| Crystal | Symmetry | System | Functional | Remark | Formation energy [eV] |
|---|---|---|---|---|---|
| KS8V5 | C2/m | point defect Vac(V)⁰ (site 3 of 3), pure-element reservoirs, 28-atom supercell | optB88-vdW | doubtful: it includes the strain energy of another functional's geometry | 2.19 |